crystal & case & functional & remark & total electron-impact ionization cross section Q$_{ion}$(8 eV) [Å²] & total electron-impact ionization cross section Q$_{ion}$(10 eV) [Å²] & total electron-impact ionization cross section Q$_{ion}$(12 eV) [Å²] & total electron-impact ionization cross section Q$_{ion}$(15 eV) [Å²] & total electron-impact ionization cross section Q$_{ion}$(20 eV) [Å²] & total electron-impact ionization cross section Q$_{ion}$(30 eV) [Å²] \\
\hline
gaseous IrCp(CO)(py) & name: carbonyl(cyclopentadienyl)(pyridine)iridium & binary-encounter-Bethe (BEB) theory on Hartree-Fock orbitals with an ωB97M-V threshold & not checked against measurements; Hartree-Fock's electronic state may differ from DFT's & 0.751 & 1.78 & 3.68 & 6.73 & 12.7 & 22.2 \\
gaseous LuF2 & name: lutetium difluoride & binary-encounter-Bethe (BEB) theory on Hartree-Fock orbitals with an ωB97M-V threshold & not checked against measurements; Hartree-Fock's electronic state may differ from DFT's & 0.210 & 0.628 & 0.967 & 1.34 & 2.19 & 3.65 \\
gaseous Ag(allyl) & name: (allyl)silver & binary-encounter-Bethe (BEB) theory on Hartree-Fock orbitals with an ωB97M-V threshold & not checked against measurements; Hartree-Fock's electronic state may differ from DFT's & 0.167 & 0.757 & 1.43 & 2.75 & 5.50 & 9.35 \\
gaseous Ta(OEt)2 & name: diethoxotantalum & binary-encounter-Bethe (BEB) theory on Hartree-Fock orbitals with an ωB97M-V threshold & not checked against measurements; Hartree-Fock's electronic state may differ from DFT's; a ground state's spin is unsure & 0.365 & 1.24 & 2.06 & 3.82 & 7.57 & 13.1 \\
gaseous GeMe3(NEtMe) & name: (ethylmethylamino)trimethylgermane & binary-encounter-Bethe (BEB) theory on Hartree-Fock orbitals with an ωB97M-V threshold & not checked against measurements & 0.0665 & 0.487 & 1.03 & 2.73 & 7.80 & 15.2 \\
gaseous RuCp(CO) & name: carbonyl(cyclopentadienyl)ruthenium & binary-encounter-Bethe (BEB) theory on Hartree-Fock orbitals with an ωB97M-V threshold & not checked against measurements; Hartree-Fock's electronic state may differ from DFT's & 0.214 & 0.696 & 1.80 & 3.58 & 7.16 & 12.8 \\
gaseous HfCl(NH3) & name: amminechlorohafnium & binary-encounter-Bethe (BEB) theory on Hartree-Fock orbitals with an ωB97M-V threshold & not checked against measurements; its ionization threshold is unsure; Hartree-Fock's electronic state may differ from DFT's & 1.26 & 2.68 & 3.84 & 5.86 & 8.37 & 11.2 \\
gaseous WCp & name: (cyclopentadienyl)tungsten & binary-encounter-Bethe (BEB) theory on Hartree-Fock orbitals with an ωB97M-V threshold & not checked against measurements; Hartree-Fock's electronic state may differ from DFT's; a ground state's spin is unsure; a structure keeps a stray imaginary mode & 1.12 & 2.38 & 4.04 & 6.17 & 9.61 & 14.2 \\
gaseous Mo(NtBu)(OH) & name: (tert-butylimido)(hydroxo)molybdenum & binary-encounter-Bethe (BEB) theory on Hartree-Fock orbitals with an ωB97M-V threshold & not checked against measurements; Hartree-Fock's electronic state may differ from DFT's & 0.0890 & 0.450 & 1.07 & 2.71 & 6.72 & 12.6 \\
gaseous Ir(C5Me5)(cod) & name: (1,5-cyclooctadiene)(pentamethylcyclopentadienyl)iridium & binary-encounter-Bethe (BEB) theory on Hartree-Fock orbitals with an ωB97M-V threshold & not checked against measurements; Hartree-Fock's electronic state may differ from DFT's & 0.429 & 1.47 & 3.54 & 7.93 & 18.3 & 33.7 \\
gaseous Si(NHtBu) & name: (tert-butylamido)silicon & binary-encounter-Bethe (BEB) theory on Hartree-Fock orbitals with an ωB97M-V threshold & not checked against measurements & 0.620 & 1.22 & 2.02 & 3.56 & 7.05 & 12.0 \\
gaseous HfEt(NMe2) & name: (dimethylamido)(ethyl)hafnium & binary-encounter-Bethe (BEB) theory on Hartree-Fock orbitals with an ωB97M-V threshold & not checked against measurements; Hartree-Fock's electronic state may differ from DFT's; the spin-orbit correction may lower a closed shell slightly too much & 1.02 & 2.12 & 3.43 & 5.43 & 9.38 & 14.7 \\